First-principles data

ZrSiO4 in I41/amd, La on Zr's site next to Y on Zr's site, charge 0, spin 1, about C1 symmetry, nucleus: Y with 8 O at 2.20 to 2.62 Å, part of the defect, 6.04 Å from the atom with the most spin by HSE06 (remark: the defect's images may have set the spin's place; the isotropic part lacks core polarization) -> ⁸⁹Y HFC principal value (smallest in magnitude) 2.52 MHz, ⁸⁹Y HFC principal value (middle in magnitude) 4.87 MHz, largest-magnitude principal component of A(⁸⁹Y) 5.57 MHz